First-principles data

1. Zr4BN (Imma, No. 74): DFT-r2SCAN ρ(300 K) for 8 nm × 8 nm wire (r2SCAN, SOC-corrected where applicable) 56.2 μΩ cm, electron Drude lifetime τD at T = 300 K from r2SCAN, with spin–orbit correction if any 21.7 fs, phonon-limited resistivity at 77 K from the Ziman formula (r2SCAN, including any spin-orbit correction) 3.85 μΩ cm, r2SCAN plasma energy including any spin-orbit correction 2.64 eV, temperature coefficient of the phonon-limited resistivity at 300 K (r2SCAN, with any spin-orbit correction) 0.404 % per K, ratio of worst-direction to best-direction resistivity in r2SCAN, after any SOC correction 1.32
2. Ca3AlN (Pm-3m, No. 221), spin-orbit: if heavy: DFT-r2SCAN ρ(300 K) for 8 nm × 8 nm wire (r2SCAN, SOC-corrected where applicable) 31.0 μΩ cm